{"compound": "Si monovacancy near the interface between Si2N2O and Si(001)", "system": "3.5 Å into the Si from interface 1, at a site bonded to 4 Si", "method": "r2SCAN meta-GGA", "remark": "one site in one model; one charge is only metastable; the same calculation in HSE06 missed its lab check", "thermodynamic charge-state transition energy (-2/-3) from the top of the silicon valence band [eV]": 1.14}